Calculations on adsorbed Mo(CO)6 on clean GaAs(110) (intact molecule, surface coverage 0.74 nm^-2) with r2SCAN+rVV10 yield a minimum nonbonded O(ads)···Ga(surf) distance of 2.70 Å and a largest change in Mo-C bond length on adsorption of -0.020 Å.